Calculated properties

crystal & space group & case & theory & result \\
\hline
intermetallic Zr5AlSn2 & I4/mcm & (211)-oriented surface & DFT-PBEsol & surface energy σ 1.9 J/m2 \\
scandium gallium sulfide (Sc3GaS) & Pnma & (101)-oriented surface & DFT-r2SCAN & vacuum work function 3.2 eV \\
PbMnO(BO3) & Pnma & - & DFT-r2SCAN & formation energy -2.1 eV atom⁻¹ \\
tantalum(V) oxide (Ta2O5) & C2 & - & a fit to the RPA's screening (on r²SCAN's bands) & inverse screening length 1.44 Å⁻¹ \\
La4S3 & I-43d & (332) surface & DFT-r2SCAN & surface energy σ 0.9 J/m2 \\
calcium magnesium nitride (CaMg2N2) & P-3m1 & (0001)-oriented surface & DFT-r2SCAN & surface energy σ 0.9 J/m2 \\
lithium vanadium oxide (LiV3O6) & R3 & - & DFT-r2SCAN & calculated energy gap 0.0 eV \\
ZrGeTe4 & Cmc21 & temperature: 600, bands: hse06, carriers: electrons, doping: 19 & AMSET without the carriers' screening of phonons (r²SCAN's bands fitted to HSE06's, with spin-orbit coupling) & Seebeck coefficient calculated with AMSET at 600 K and an electron concentration of 10¹⁹ cm⁻³ -348 μV/K; AMSET power factor at 600 K and optimal electron doping 22.7 μW/(cm K²); maximum n-type power factor along the best axis at 600 K (AMSET) 41.7 μW/(cm K²); n-type power factor anisotropy at 600 K (AMSET, best-axis peak over worst-axis value at the same doping) 3.4; ZT at optimal n-type doping (T = 600 K, assumed κ_L) 0.85 \\